Computed values

According to HSE06, oxygen vacancy (V_O) in low-density amorphous InGaZnO4 (ρ = 5.24 g/cm³) (average over 3 sites with 1 In + 2 Ga around the O site, E_F at the CBM, relative to ½O2) (remark: a learned potential made the glass; not checked against measurements) has a formation energy (charge +2) of 3.30 eV. According to r2SCAN, a nearest-neighbor H_i–S_O pair in beta-gallium sesquioxide (space group C2/m) (O site type: 3 × Ga at mean 1.91 Å, spin polarization 0 μB at q = +3 and 1 μB at q = +2) (remark: one charge is never the lowest (negative U); the pair isn't bound at some charges; this method missed its lab check) has a transition level above valence band (+3/+2) of 0.69 eV and a transition level below conduction band (+3/+2) of 2.34 eV. According to RPBE//rev-vdW-DF2, scission of surface-bound COH into surface-bound OH and a carbon adatom on the Hf/N termination of HfN(100) has an activation barrier from the adsorbed reactant of 0.06 eV. According to rev-vdW-DF2 with HSE06 band edges, Pt_i in trigonal tellurium (space group P3121) (each chemical potential set to the energy per atom of the pure element) (remark: an unsure finite-size correction; a lower state may be missing; not checked against measurements) has a formation energy with Fermi level in mid gap of 0.62 eV and a most stable charge with Fermi level in mid gap of 0.00 e. At the r2SCAN ΔSCF on r2SCAN+rVV10 geometries level, an F atom (in F2S; bonded to S; one of 2 alike) of reacted SF4 (split into F2S (on Si) and 2 × F (on Si)) on dimerized Si(100) (2×1) with a monolayer of H, one on each dimer atom (at a coverage of 0.85/nm²) (remark: not checked against measurements; other products may be lower) shows a core-level F 1s binding-energy shift (relative to F bonded to S in gaseous SF4, a mean over 4 such atoms) of -4.65 eV, an initial-state part of the F 1s shift (relative to F bonded to S in gaseous SF4, a mean over 4 such atoms) of -1.36 eV and a final-state (screening) part of the F 1s shift (relative to F bonded to S in gaseous SF4, a mean over 4 such atoms) of -3.29 eV. According to r2SCAN, a Zn atom (bonded to 5 O; to 6 O without the defect; 3.70 Å from the defect) at interstitial H (charge -1; as a hydroxyl; nearest metals Ga at 2.4 Å, Zn at 2.5 Å, Zn at 2.6 Å, Zn at 2.6 Å and Ga at 2.7 Å) in amorphous Ga-Zn-O with Ga:Zn = 2:1 (remark: such values missed their lab check; a learned potential made the glass; metals trap two of the electrons; includes a lasting rearrangement of the glass) has a quadrupole coupling C_Q of ⁶⁷Zn of 23.9 MHz and a field-gradient asymmetry η of 0.70. At the r2SCAN+rVV10 level, a short-circuited IrAl(110)/ZrO2(001)/IrAl(110) capacitor with a ferroelectric Pca2_1 film (8 cation planes thick, CsCl-type IrAl strained to fit the film, abrupt single-domain model, polarization counted from cubic fluorite, polarized from bottom to top, with one O moved from the film's outermost layer into the electrode at the bottom interface, one per 80 Å², neutral cell) (remark: this method missed its lab check; an electrode reconstructed) shows an energy to move that O into the electrode of 2.42 eV. According to r2SCAN, an O atom (bonded to 2 In and 2 Zn; 3.69 Å from the defect) at an O vacancy with one H 2.1 Å away (charge -1; as H on metal; the missing O was bonded to 2 Ga and 1 Zn; the metals nearest to the vacant site are Ga at 1.4 Å, Ga at 1.4 Å, Zn at 2.1 Å, In at 3.1 Å and Zn at 3.1 Å) in amorphous multicomponent oxide with In, Ga and Zn cations in a mole ratio of 1:1:2 (remark: such values missed their lab check; a learned potential made the glass; metals trap two of the electrons, and in HSE06 such forms are almost never as stable as charge +1) has a quadrupole coupling C_Q of ¹⁷O of -2.69 MHz and a field-gradient asymmetry η of 0.20. At the HSE06 level, Co hopping between interstitial positions in theta-aluminum(III) oxide (path: the lowest for long-range travel along one line, charge 0) (remark: a rival form or path lies close; not checked against measurements) shows a migration volume (positive if pressure raises the barrier) of 0.3 Å³. According to r2SCAN, Ca/Nb co-substituted wurtzite GaN with cation-site fractions of 25% Ca and 12.5% Nb (σ = 0, Ga30Ca12Nb6N48 SQS (one configuration), homogeneous P reversal, wurtzite → h-BN-like → inverted wurtzite) (remark: not checked against measurements) has a switching barrier of 225.9 meV per formula unit, an energy of the reversed state relative to the start, with the dopants left in place of 13.2 meV per formula unit and a spontaneous polarization (half the charge switched along c) of 116.3 μC/cm². According to BEEF-vdW on rescaled rev-vdW-DF2 geometries, outward migration of oxygen at the Co/Si-terminated (110) surface of CoSi2 (4.9 O/nm² adlayer (4/cell), weakest-bound atom, 2.15–4.3 Å deep → subsurface ≤ 2.15 Å deep, most stable site of each range, rest on the surface) (remark: not checked against measurements; not the effective barrier, as the route passes a lower minimum that would trap the atom) has an energy of the saddle point relative to the starting site (without zero-point energy) of 0.53 eV. At the harmonic transition-state theory on RPBE//rev-vdW-DF2 level, the reaction Ru(cyclo[CH2CHCHCHCHCH])(CO)3* → Ru(CO)3* + cyclo[CH2CHCHCHCHCH]* on Ru(0001) (remark: a ligand is bound by another atom than usual; the saddle is mainly another motion than the bond's breaking) shows a log10 of the backward rate constant in s⁻¹ (300 °C, per site at unit coverages) of 4.1. According to r2SCAN, a nearest-neighbor H_i–La_Zr pair in zircon-type ZrSiO4 (charge 0, C1 symmetry, atom: the defect's H, with 1 O as neighbours) has an on-site force constant (stiffest axis, with all other atoms held) of 37.2 eV/Å², an on-site force constant (middle axis, with all other atoms held) of 5.34 eV/Å², an on-site force constant (softest axis, with all other atoms held) of 1.84 eV/Å² and a harmonic zero-point energy with H less that with D of 90 meV. At the r2SCAN level, an O atom (neighbours Ga at 1.80 Å (which has 3 O), Ga at 1.90 Å (4 O), Ga at 1.92 Å (5 O); 2.82 Å from the defect) at an O vacancy holding one H (charge +1; as H on metal; the missing O was bonded to 3 Ga; nearest metals Ga at 1.7 Å, Ga at 1.8 Å, Ga at 2.6 Å, Ga at 3.3 Å and Ga at 3.4 Å) in amorphous Ga-Zn-O with Ga:Zn = 5:1 (remark: not checked against measurements; a learned potential made the glass; includes a lasting rearrangement of the glass; without the cell's charged background, about 0.2 eV higher per unit of positive charge; with the core hole its sign may differ) shows an initial-state O 1s binding-energy shift (relative to its element's mean in the defect-free film) of 0.51 eV and an initial-state O 1s binding-energy shift (relative to the same atom without the defect) of 0.52 eV. At the rev-vdW-DF2//r2SCAN+rVV10 level, the removal of one surface atom as TaF(g) on cubic TaN(100) + 5.2 F/nm² (adsorbed on the bare surface) (0.77 nm² supercell) (remark: not checked against measurements; an upper bound; r2SCAN+rVV10's magnetism here may be an artefact; the starting surface has a lower form) shows a removal energy (at the easiest site found, with any ligands taken from the surface) of 7.96 eV. According to HSE06, Co on Al's site in wurtzite AlN (space group P63mc) (charge +1, spin 5/2, about C3v symmetry, nucleus: N with 4 Al at 1.89 Å, 4.74 Å from the atom with the most spin, mean of 9 alike) has a net p spin on the atom (in its PAW sphere) of 0.010 electrons. According to HISS, an N vacancy with added F near the interface of pseudomorphic Al0.25Ga0.75N on GaN(0001) (1.6 Å into the Al0.25Ga0.75N from interface 2, the N face, (000-1), of GaN against Al0.25Ga0.75N) (remark: one site in one model; not checked against measurements) has a binding energy (positive if bound) relative to a free F atom (charge +2 before and after) of 6.88 eV, a binding energy (positive if bound) relative to a free F atom (charge +1 before and after) of 4.46 eV, a binding energy (positive if bound) relative to a free F atom (charge 0 before and after) of 5.31 eV, a binding energy (positive if bound) relative to a free F atom (Fermi level at the VBM of GaN) of 5.98 eV, a binding energy (positive if bound) relative to a free F atom (Fermi level at mid-gap of GaN) of 5.68 eV and a binding energy (positive if bound) relative to a free F atom (Fermi level at the CBM of GaN) of 5.03 eV. At the r2SCAN+rVV10 with HSE06 band edges level, Re_Bi in α-dibismuth tritelluride (each chemical potential set to the energy per atom of the pure element) (remark: not checked against measurements) shows a formation energy with Fermi level in mid gap of 2.24 eV and a most stable charge with Fermi level in mid gap of 1 e. At the r2SCAN+rVV10 on rescaled r2SCAN geometries level, O trapped at a vacancy of Ta in hexagonal tantalum disilicide (space group P6222) (O neighboring 3 Si, incl. Ta vacancy formation, μ_O from O2(g), μ_Ta from pure Ta) (remark: not checked against measurements) shows a solution energy (without zero-point energy) of 1.48 eV and a solution energy (with zero-point energy from r2SCAN) of 1.51 eV. According to HSE06+D3(BJ)//r2SCAN+rVV10, a 6-atom Sb cluster on bare Ge(100), with buckled dimers (p(2×2)) (unreacted with the surface) (remark: the same calculation in r2SCAN+rVV10 missed its lab check; may include a change of the surface itself) has an energy of the heaped or upright form less the flat-lying form of 0.24 eV. At the r2SCAN level, dissolved Mn in cubic wolfram (space group Pm-3n) (remark: this method missed its lab check) shows an equilibrium activation energy of diffusion as an interstitial, from its most stable site of 5.89 eV. According to RPBE//rev-vdW-DF2, cleavage of SiH3CH3* into SiH2CH3* + H* on a tetragonal WSi2(112) slab terminated by Si and pre-covered by 4.8 CH3 per nm² (supercell area of 1.24 nm²) (remark: the surface itself rearranges; the layer rearranges into a higher form than its reference, and a lower one may exist; the barrier may be too low, as DFT didn't follow the whole path; DFT didn't follow the whole path) has a reverse activation barrier from the separately adsorbed products of 1.25 eV and an energy of the transition state relative to the gas-phase reactant of 1.92 eV. According to r2SCAN+rVV10, a shorted capacitor of tetragonal (P4mm) PbTiO3 (001) on SrO-ended SrRuO3(001) and under SrO-ended SrMoO3(001) (17 cation planes thick, ending in TiO2, cubic perovskite SrRuO3 and cubic perovskite SrMoO3 strained to fit the film, abrupt single-domain model, polarized away from the top interface, planes counted from the interface that the polarization points away from) (remark: not checked against measurements) has a mean cation Bader charge in cation plane 13 of 2.30 e, a mean cation Bader charge in cation plane 14 of 1.43 e, a mean cation Bader charge in cation plane 15 of 2.29 e, a mean cation Bader charge in cation plane 16 of 1.43 e and a mean cation Bader charge in cation plane 17 of 2.27 e. According to r2SCAN+rVV10, a Cl atom (in AlCl2; bonded to Al) of the adsorbed product of the step AlCl3 → AlCl2* + Cl* on clean Al(111) (at a coverage of 0.91/nm²) (remark: the product may have lower forms) has a bond length Cl-Al of 2.10 Å and a height above the adsorbate-free surface's top heavy atom of 3.9 Å. According to rev-vdW-DF2, N2 adsorbed on Rh(111) with a precoverage of 9.9 CO nm⁻² (supercell area of 1.01 nm²) has a shortest bond from adsorbate N to surface Rh of 1.98 Å and a N-N bond length within the adsorbate of 1.11 Å. According to RPBE on r2SCAN+rVV10 geometries, a shorted capacitor of polar (Pca21) Hf0.5Zr0.5O2 (001) between Ti-ended TiN(111) electrodes (8 cation planes thick, ordered alloy, rock-salt TiN strained to fit the film, abrupt single-domain model, polarization counted from cubic fluorite, with Ta in place of the metal of the electrode's first plane at its top interface, polarized toward the top interface) (remark: the same calculation in HSE06 missed its lab check) has an electron barrier (interface that the polarization points away from) of 0.82 eV, an electron barrier (interface that the polarization points toward) of 1.17 eV, a hole barrier (interface that the polarization points away from) of 3.34 eV and a hole barrier (interface that the polarization points toward) of 2.99 eV. At the PBEsol on HSE06 geometries level, a nearest-neighbor La_Hf–F_O pair in baddeleyite-type hafnium(IV) oxide (charge -1, spin 1/2, on the O site with 3 Hf at a mean 2.08 Å, about C1 symmetry, nucleus: Hf with 7 O at 2.05 to 2.23 Å, 3.36 Å from the atom with the most spin) (remark: this charge is never the stable one) shows a net spin on the atom (in its Voronoi cell) of 0.038 electrons. According to r2SCAN, an O atom (bonded to 2 Ga and 1 Zn; 3.37 Å from the defect) at interstitial H (charge -1; as a hydroxyl; nearest metals Ga at 2.3 Å, Zn at 2.5 Å, Zn at 2.8 Å, Ga at 2.9 Å and In at 2.9 Å) in amorphous In-Ga-Zn oxide (In:Ga:Zn = 2:3:1) (remark: such values missed their lab check; a learned potential made the glass; it may ionize in a larger cell; metals trap two of the electrons, and in HSE06 such forms are almost never as stable as charge +1) has a quadrupole coupling C_Q of ¹⁷O of 5.94 MHz and a field-gradient asymmetry η of 0.22. At the r2SCAN level, wurtzite-type ZnO with beryllium substituted on 25% of the cation sites ((0001) thin film, in-plane biaxial strain +1%, one Zn36Be12O48 quasirandom supercell, homogeneous ferroelectric switching along the path through the planar h-BN-like configuration) (remark: not checked against measurements) shows a switching barrier of 198.8 meV per formula unit, an energy of the reversed state relative to the start, with the dopants left in place of -2.8 meV per formula unit and a spontaneous polarization (half the charge switched along c) of 88.1 μC/cm². At the harmonic transition-state theory on RPBE//rev-vdW-DF2 level, the reaction Ir(C2H4)2(Cp)* + H* → Ir(C2H4)2* + CpH* on Ir(211) precovered with 5.5 H per nm² (1.82 nm² cell) (remark: an adsorbate's ring lies on the surface, and has nearly left its metal; an earlier saddle may be higher; may be too fast, as any rise to the separated fragments isn't counted) shows a log10 of the forward rate constant in s⁻¹ (200 °C, per site at unit coverages) of 7.5, a log10 of the forward rate constant in s⁻¹ (300 °C, per site at unit coverages) of 8.5 and a log10 of the forward rate constant in s⁻¹ (400 °C, per site at unit coverages) of 9.2. At the LDA level, Mg/Hf co-substituted GaN in the layered hexagonal phase, kept flat, with cation-site fractions of 8.33% and 8.33%, respectively (film constrained in plane to the (0001) net of the wurtzite phase, equibiaxial strain +2%, alloy modeled by one Ga40Mg4Hf4N48 SQS) (remark: the same calculation in HSE06 missed its lab check) shows a calculated band gap (counting any defect levels) of 1.6 eV. According to HSE06 ΔSCF on r2SCAN geometries, an O atom (neighbours Zn at 1.95 Å (which has 4 O), Zn at 1.95 Å (4 O), In at 2.08 Å (6 O), In at 2.53 Å (5 O); 2.95 Å from the defect) at an O vacancy holding one H (charge -1; as H on metal; the missing O was bonded to 1 In and 2 Zn; nearest metals Zn at 1.7 Å, Zn at 1.9 Å, In at 2.1 Å, Zn at 3.3 Å and Zn at 3.5 Å) in amorphous In-Zn-O with In:Zn = 1:1 (remark: not checked against measurements; a learned potential made the glass; it may ionize in a larger cell; metals trap two of the electrons, and in HSE06 such forms are almost never as stable as charge +1; without the cell's charged background, about 0.2 eV higher per unit of positive charge) has a core-level O 1s binding-energy shift (relative to its element's mean in the defect-free film) of -0.03 eV.